Calculated properties

At the RPBE level, substitutional Ag solute on the Co site at the core of a basal-slip ⟨a⟩ edge dislocation in hexagonal Co [P6₃/mmc, hexagonal] (Burgers vector b = 1/3⟨11-20⟩, dislocation line ∥ ⟨1-100⟩, glide plane (0001), defect spacing along the line 8.7 Å) shows a d_NN(Ag) at the dislocation core of 2.55 Å, a q_Löwdin(Ag) at the dislocation core of 0.32 e, a Hirshfeld μ(Ag), core site of 0.01 μ_B, a separation between the most favourable binding site and the centre of the dislocation core of 3.1 Å and an excess Voronoi volume of the lowest-energy site, evaluated in the undecorated dislocation core of 6.3 %.
At the harmonic transition-state theory on r2SCAN+rVV10//rev-vdW-DF2 level, I abstraction from adsorbed cyclo[CH(SiI)CHCHCHCH] giving adsorbed cyclo[CH(Si)CHCHCHCH] and adsorbed I on Si-terminated C54-TiSi₂(111) (remark: the same calculation in rev-vdW-DF2 missed its lab check on barriers; no saddle, as the path falls straight to the products) shows a log10(k_f/s⁻¹) at 200 °C of 8.0, a log10(k_f/s⁻¹) at 300 °C of 8.5, a log10(k_f/s⁻¹) at 400 °C of 8.7 and a common logarithm of the rate constant of the back reaction in s⁻¹ per site, at 300 °C and unit coverages of 8.6.
At the a collision-limit estimate on r2SCAN-D4//PBE0-D3(BJ) level, the gas-phase reaction GeH2(NHMe2) → GeH2 + HNMe2 (remark: not checked against measurements) shows a log10 of the upper limit to the high-pressure-limit rate constant (s⁻¹) at 200 °C of 3.5, a log10 of the upper limit to the high-pressure-limit rate constant (s⁻¹) at 300 °C of 5.9 and a log10 of the upper limit to the high-pressure-limit rate constant (s⁻¹) at 400 °C of 7.6.
According to r2SCAN+rVV10, the reaction O-H* + Si(OH)(OtBu)3 → O-Si(OH)(OtBu)2* + tBuOH (Si(OH)(OtBu)3 = tris(tert-butoxy)(hydroxy)silane) on SiOCH model surface of methylated a-SiO₂ (2.8 Si-CH₃/nm², 1.4 OH/nm²) (lateral cell area: 1.45 nm²) (remark: one patch of a glass that a learned potential made; the slab may have a lower form) has a final-state (FS) bond length of the new Si–O bond of 1.64 Å.
At the HSE06 hybrid DFT level, F on O's site in Si2N2O [Cmc21] (in its lowest form at each charge) (remark: not checked against measurements) shows a min eig(P_ij), elastic dipole tensor, q = +1, E_F − E_VBM = 0 (positive for expansion) of -4.5 eV, an intermediate principal double-force moment of the defect (elastic dipole, positive = expansive), charge +1, Fermi level at the top of the valence band of -0.4 eV and a P_1 in the +1 charge state for E_F = E_v (elastic dipole principal values ordered P_1 ≥ P_2 ≥ P_3, positive for dilatation of the crystal) of 1.4 eV.
According to a collision-limit estimate on ωB97M(2)//PBE0-D3(BJ), the gas-phase reaction NbBr4 → NbBr3 + Br (remark: not checked against measurements) has a log10 of the upper limit to the high-pressure-limit rate constant (s⁻¹) at 200 °C of -20.2, a log10 of the upper limit to the high-pressure-limit rate constant (s⁻¹) at 300 °C of -13.6 and a log10 of the upper limit to the high-pressure-limit rate constant (s⁻¹) at 400 °C of -9.0.
At the r2SCAN meta-GGA level, an O atom (bonded to 3 In and 1 Zn at 1.98 to 2.33 Å) in amorphous In-Zn oxide (In:Zn = 1:1) (defect-free, quenched sample 3) (remark: such values missed their lab check; a learned potential made the glass) shows a ¹⁷O quadrupolar coupling constant C_Q of 3.10 MHz and an EFG tensor asymmetry of 0.62.
According to transition-state theory on rev-vdW-DF2//r2SCAN+rVV10, the reaction Hf(MeCp)2Me(OMe) → Hf(MeCp)2(OMe)* + Me* (Hf(MeCp)2Me(OMe) = methoxo(methyl)bis(methylcyclopentadienyl)hafnium) at a full inhibitor layer of butylphosphonic acid (bound by BuPO3H2 → PC4H10O3* + ½ H2; 5.7 per nm²) on clean Ru(0001) (10 Pa gas pressure, 1.57 nm² cell) (remark: not checked against measurements; a surface atom is drawn up, over an unknown barrier; from a constrained structure, not a true saddle; the reference layer relaxed to a lower form; the top may be a constrained point on the way into the layer; with estimated vibrations) has a log10 of the rate constant from the adsorbed state in s⁻¹ at 250 °C of -57.2.
According to ωB97X-D3(BJ), the initial adduct of HfI₄ with SiH₃NHSiH₃ in their gas-phase reaction to form Hf(N(SiH₃)₂)I3 and HI (singlet; second reactant: a molecular model of an imide bridge; surface modeled: silicon nitride) has a H-I bond distance (bond that forms during the reaction) of 2.80 Å and a MBO(H–I) for the bond formed during the reaction of 0.00.
According to ωB97M-V/C-PCM//B3LYP-D4, the aqueous cleavage of the Si-O bond of Si(OH)3-OTi(OH)3 (a cluster model of a silicate of Ti) by acid hydrolysis with H3O⁺ (3 further explicit waters, etchant at 1 mol/L, associative path) (remark: this method missed its lab check; the change with temperature is unreliable; the metal has fewer neighbors than in many solids, so may react far more easily than its film; the metal may hold too few waters; forms with a further bridge, which can be much lower, were left out) has a log10 of the Eyring rate constant per bond (s⁻¹) at 80 °C and 1 M etchant of 0.1 and a log10 of the Eyring rate constant per bond (s⁻¹) at 160 °C and 1 M etchant of 0.3.
At the r2SCAN meta-GGA level, an O atom (bonded to 2 Ga and 2 Zn; 2.68 Å from the defect) at an O vacancy (charge 0; the missing O was bonded to 3 Ga; nearest metals Ga at 1.5 Å, Ga at 1.7 Å, Ga at 2.7 Å, Zn at 3.1 Å and Zn at 3.2 Å) in amorphous Ga-Zn oxide (Ga:Zn = 1:1) (remark: not checked against measurements; a learned potential made the glass; with the core hole its sign may differ) shows an O 1s BE shift (initial state only) vs. mean O BE of the defect-free film of 0.52 eV and an O 1s binding energy shift in the initial-state approximation, relative to the same atom without the defect of -0.18 eV.
At the r2SCAN with semicore states level, an O atom (bonded to 2 In, 1 Ga and 1 Zn at 1.84 to 2.32 Å) in amorphous InGaZnO_x (In/Ga/Zn molar ratio 3/1/1) (quenched structure 3, no defects) (remark: such values missed their lab check; a learned potential made the glass) shows a ¹⁷O quadrupolar coupling constant C_Q of -2.76 MHz.